{"compound": "amorphous InGaO_x (In/Ga = 1/1)", "system": "In atom (neighbours O at 2.05, 2.10, 2.17, 2.17 and 2.26 Å; nearest metal Ga at 3.27 Å; 2.71 Å from the defect) at interstitial H (charge +1; as a hydroxyl; nearest metals In at 2.7 Å, In at 2.7 Å, In at 2.9 Å, Ga at 2.9 Å and In at 3.0 Å)", "method": "HSE06 ΔSCF on r²SCAN geometries", "remark": "not checked against measurements; a learned potential made the glass; without the cell's charged background, about 0.2 eV higher per unit of positive charge", "In 3d chemical shift in binding energy, referenced to the average of all In sites in the defect-free film [eV]": 0.42}
{"compound": "single gas-phase pair of neutral Nb and Xe atoms", "system": "classical trajectories on the repulsive branch of the lowest potential curve found, at the stated c.m. energy", "method": "scalar-relativistic MP2", "remark": "not checked against measurements", "MTCS at 100 eV [Å²]": 5.86, "MTCS at 300 eV [Å²]": 3.62, "MTCS at 1000 eV [Å²]": 1.94, "MTCS at 3000 eV [Å²]": 1.04}
{"compound": "regular silicon–oxygen bond near the interface of amorphous SiO2 deposited on amorphous InGaZnO4 (model 2)", "system": "2.1 Å into the amorphous SiO2 from interface 1, total charge 0, reaction: Si-O + H2O → Si-OH + H-O", "method": "HSE06", "remark": "one path at one site in one model; may include a change elsewhere in the stack; not checked against measurements", "relative energy of the initial state (zero: separated neutral site and H2O gas molecule) [eV]": 0.08, "energy of the transition state with respect to the neutral site plus free H2O [eV]": 1.69, "final-state energy relative to the isolated neutral site and gas-phase H2O [eV]": 0.64}
{"compound": "monoclinic (P21/c) ZrO2 with La on 12.5% of the cation sites and compensating vacancies on 3.12% of the O sites", "system": "stress-free, one quasi-random Zr28La4O62 cell", "method": "LDA", "remark": "not checked against measurements; the polar phase is strongly distorted", "energy referenced to the polar Pca21 structure [meV per formula unit]": 13.1}
{"compound": "gold", "space_group": "Fm-3m, cubic", "method": "r2SCAN", "remark": "not checked against measurements", "bulk ballistic conductance per unit area along [1-21] at 300 K [×10¹⁵ S/m²]": 0.865}
{"compound": "W(110) (clean surface)", "system": "reaction Hf(OtBu)4 → Hf(OtBu)3* + OtBu* (Hf(OtBu)4 = tetrakis(tert-butoxo)hafnium) at a full inhibitor layer of butylphosphonic acid (bound by BuPO3H2 → PC4H10O3* + ½ H2; 5.4 per nm²), cell footprint 1.48 nm², gas pressure set to 10 Pa", "method": "transition-state theory on optB88-vdW//r²SCAN+rVV10", "remark": "not checked against measurements; a structure isn't fully relaxed; a surface atom is drawn up, over an unknown barrier; from a constrained structure, not a true saddle; the top may be a constrained point on the way into the layer; with estimated vibrations", "log10 of the rate constant from the adsorbed state in s⁻¹ at 250 °C": -79.3}
{"compound": "reaction Si2Cl6* → 2 SiCl3* on Ni/Si-terminated NiSi(111) precovered with 2.6 Si per nm²", "system": "slab area 1.16 × 10⁻¹⁴ cm² per cell", "method": "harmonic transition-state theory on rev-vdW-DF2", "remark": "this method missed its lab check on clean surfaces' barriers; only an estimate, as no saddle converged; may be too fast, as any rise to the separated fragments isn't counted", "lg(k_fwd/s⁻¹) at 200 °C": 1.2, "lg(k_fwd/s⁻¹) at 300 °C": 3.4, "lg(k_fwd/s⁻¹) at 400 °C": 4.8, "log10 of the fraction of gas-phase collisions with the surface that lead to reaction at 300 °C": -9.3}
{"compound": "single gas-phase pair of neutral Si and Pd atoms", "system": "zero of energy at infinitely separated atoms, lowest electronic state obtained", "method": "scalar-relativistic MP2", "remark": "not checked against measurements", "two-body interaction energy at 2 Å separation [eV]": -3.679}